{"compound": "C10H8BrAs3O2", "space_group": "P21/m", "method": "HSE06+D3(BJ)", "m_e* [m₀]": 3.09}
{"compound": "LaInS2", "space_group": "R-3m", "system": "at 1.5 GPa", "method": "AM05", "m_e* [m₀]": 1.09}
{"compound": "rock-salt BaO", "lab value": "BaO (phase not stated): electron mass = 0.59 m_e (600 K, Hall mobility)", "method": "r²SCAN", "m_e* [m₀]": 0.50}
{"compound": "Li5CuO2Te", "space_group": "P4/mmm", "method": "PBEsol", "m_e* [m₀]": 0.61}
{"compound": "Cu2HgTiS4", "space_group": "I-42m", "method": "r²SCAN", "m_e* [m₀]": 0.66}
{"compound": "HfPtS4", "space_group": "P1", "system": "external pressure of 6 GPa", "method": "TASK", "remark": "doubtful", "m_e* [m₀]": 0.63}
{"compound": "dolomite (CaMgC2O6)", "system": "[11-20] axis strained uniaxially by +1.6%", "method": "optB88-vdW", "m_e* [m₀]": 2.11}
{"compound": "IrAsTe", "space_group": "Pca21", "system": "ε = -2.25% along [010], all other strain components zero", "method": "r²SCAN", "m_e* [m₀]": 0.73}
{"compound": "YTlB2O6", "space_group": "R-3", "method": "r²SCAN", "m_e* [m₀]": 0.80}
{"compound": "MgZn3Se4", "space_group": "P-43m", "method": "WC", "m_e* [m₀]": 0.11}
{"compound": "Te2SeSO8", "space_group": "Cm", "system": "[010] axis strained uniaxially by -0.5%", "method": "r²SCAN", "m_e* [m₀]": 0.60}
{"compound": "KVCl6", "space_group": "F-43m", "system": "[111] axis strained uniaxially by -2%", "method": "HSE06", "remark": "doubtful", "m_e* [m₀]": 2.22}
{"compound": "SiO2", "space_group": "P21/c", "lab value": "SiO2 (amorphous): electron mass = 0.5 m_e (film, tunnelling effective mass, thermally grown thin oxide, Fowler-Nordheim tunnelling)", "method": "HSE06", "m_e* [m₀]": 0.57}
{"compound": "CaInI3", "space_group": "P21/m", "method": "rVV10", "m_e* [m₀]": 0.59}
{"compound": "Cd4ScAlO7", "space_group": "P63/mmc", "system": "lattice fixed to that of Zn4ScAlO7", "method": "PBEsol", "m_e* [m₀]": 0.25}
{"compound": "KCN5O2", "space_group": "Cc", "method": "r²SCAN", "remark": "doubtful", "m_e* [m₀]": 5.39}
{"compound": "Cd6ZnS2Se5", "space_group": "R3m", "system": "(0001) biaxial strain, ε = -1.2%", "method": "PBEsol", "m_e* [m₀]": 0.07}
{"compound": "Kr", "space_group": "Fm-3m", "system": "external pressure of 6 GPa", "lab value": "Kr (solid, Fm-3m) at ambient pressure: electron mass = 0.5 m_e (from Wannier series of methyl iodide impurity, impurity absorption spectra)", "method": "HSE06+D3", "m_e* [m₀]": 0.36}
{"compound": "BaSr2Sc4O9", "space_group": "R-3m", "method": "PBEsol", "m_e* [m₀]": 0.60}
{"compound": "Nb2Sn3S10", "space_group": "C2/m", "system": "shear strain of +4.5% between the [010] and [100] directions", "method": "rVV10", "m_e* [m₀]": 1.52}
{"compound": "LiGeN", "space_group": "Pnma", "method": "LDA", "remark": "doubtful", "m_e* [m₀]": 1.51}
{"compound": "gamma-nitrogen (N)", "system": "external pressure of 4 GPa", "method": "rVV10", "m_e* [m₀]": 0.90}
{"compound": "Al6MoO12", "space_group": "R-3", "method": "r²SCAN", "remark": "doubtful", "m_e* [m₀]": 6.67}
{"compound": "Cd4SSe3", "space_group": "Pmm2", "method": "r²SCAN+rVV10", "m_e* [m₀]": 0.10}
{"compound": "Mg3SSe2", "space_group": "Immm", "method": "WC", "remark": "doubtful", "m_e* [m₀]": 0.30}
{"compound": "MgMnSe2", "space_group": "P-4m2", "method": "HSE06", "m_e* [m₀]": 0.17}
{"compound": "Mg2LaTaO6", "space_group": "R-3", "system": "+2% uniaxial strain along [11-20]", "method": "N12", "remark": "doubtful", "m_e* [m₀]": 2.95}
{"compound": "cubic Ba2BiTaO6", "space_group": "Fm-3m", "method": "r²SCAN", "m_e* [m₀]": 0.77}
{"compound": "AuCl3", "space_group": "P21/c", "system": "+1% (001) biaxial strain, out-of-plane dimension fixed", "method": "r²SCAN+D3(BJ)", "m_e* [m₀]": 2.08}
{"compound": "ScSbSe3", "space_group": "P21/m", "method": "vdW-DF3-opt2", "m_e* [m₀]": 0.72}
{"compound": "BN", "space_group": "P-6m2", "system": "+2% uniaxial strain along [1-100]", "method": "HSE06", "remark": "doubtful", "m_e* [m₀]": 0.72}
{"compound": "Mg2LuSbO6", "space_group": "R3", "method": "PBEsol", "m_e* [m₀]": 0.39}